Al3Zr [I4/mmm], Al vacancy, D023 structure; r²SCAN (remark: not checked against measurements); migration volume in the basal plane: -0.3 Å3; effective attempt frequency from the Vineyard formula, within the basal plane: 13 THz; unstable-mode frequency (magnitude) at the saddle point for a jump in the ab plane: 3.8 THz
CuAl [C2/m], V_Al defect, beta = 125°; r²SCAN (remark: not checked against measurements; its lowest form is Cu vacancy plus Cu on Al's site); migration volume for diffusion along [100]: 4.9 Å3; Vineyard attempt frequency along a: 7.6 THz; absolute value of the saddle-point imaginary phonon frequency for diffusion along a: 3.6 THz
NiAl [Pm-3m], V_Ni defect; r²SCAN (remark: not checked against measurements); activation volume for migration: 6.2 Å3; attempt frequency from Vineyard theory: 42 THz; modulus of the transition state's imaginary vibrational frequency: 5.0 THz
RhSi [Pnma], Rh–Si vacancy pair; r²SCAN (remark: not checked against measurements; a lower path may exist); migration volume for diffusion along [100]: -4.0 Å3; Vineyard attempt frequency along a: 610 THz; absolute value of the saddle-point imaginary phonon frequency for diffusion along a: 3.3 THz
Ru2Al3 [I4/mmm], Ru vacancy; r²SCAN (remark: not checked against measurements; a lower path may exist; uses lower magnetic states in which it wasn't relaxed); saddle-point volume minus initial-state volume for a jump along c: 18.5 Å3; harmonic TST attempt frequency (Vineyard) for hops along c: 0.91 THz; magnitude of the imaginary frequency at the saddle point along c: 3.6 THz
TiSi2 [Fddd], V_Ti defect, axes labelled so that c > b > a; r²SCAN (remark: not checked against measurements); saddle-point volume minus initial-state volume for a jump along c: 8.4 Å3; harmonic TST attempt frequency (Vineyard) for hops along c: 31 THz; magnitude of the imaginary frequency at the saddle point along c: 4.7 THz
Al3Sc [Pm-3m], interstitial Sc; r²SCAN (remark: not checked against measurements; its lowest form is Sc on Al's site plus Al interstitial); activation volume for migration: 0.3 Å3; attempt frequency from Vineyard theory: 16 THz; modulus of the transition state's imaginary vibrational frequency: 2.1 THz
Ru2Si [Pnma], Ru_i defect; r²SCAN (remark: not checked against measurements; its lowest form is Ru on Si's site plus Si interstitial); saddle-point volume minus initial-state volume for a jump along c: 2.0 Å3; harmonic TST attempt frequency (Vineyard) for hops along c: 4.6 THz; magnitude of the imaginary frequency at the saddle point along c: 1.4 THz